{"compound": "As2CsKMg2", "space_group": "P4mm", "method": "DFT-PBEsol", "highest Γ-point phonon frequency of the simulation cell [cm⁻¹]": 312.0}
{"compound": "GeN4O2Si3", "space_group": "P1", "method": "DFT (r2SCAN)", "highest Γ-point phonon frequency of the simulation cell [cm⁻¹]": 1010, "ΔH_mix relative to Ge2N2O (Cc) and Si2N2O (Cc) [meV/atom]": 5.576}
{"compound": "CaO4Y2", "space_group": "Fd-3m", "method": "DFT (r2SCAN)", "highest Γ-point phonon frequency of the simulation cell [cm⁻¹]": 560.5}
{"compound": "CdMgSTe", "space_group": "Pm", "method": "r2SCAN+D3(BJ)", "highest Γ-point phonon frequency of the simulation cell [cm⁻¹]": 346.6}
{"compound": "Co2GeZn", "space_group": "Cmmm", "method": "MACE-MPA-0 (machine-learned potential)", "highest Γ-point phonon frequency of the simulation cell [cm⁻¹]": 247.8}
{"compound": "Ga2Ge2O7", "space_group": "Fd-3m", "method": "r2SCAN+D3(BJ)", "highest Γ-point phonon frequency of the simulation cell [cm⁻¹]": 909.5}
{"compound": "TiGaB", "space_group": "P-6m2", "method": "PET-OMat-S (machine-learned potential)", "highest Γ-point phonon frequency of the simulation cell [cm⁻¹]": 647.1}
{"compound": "Ag2BaS2", "space_group": "P-3m1", "method": "PET-OMAD-S (machine-learned potential)", "highest Γ-point phonon frequency of the simulation cell [cm⁻¹]": 258.6}